DFT results

Calculations on Ge1 S4 V1 [I4_1md] with BEEF-vdW yield an E_form of -0.41 eV/atom.
With GGA-PBEsol, we obtain for Ba1 Cu1 Li1 O4 Sr1 [Pmmm] an E_form of -1.94 eV/atom.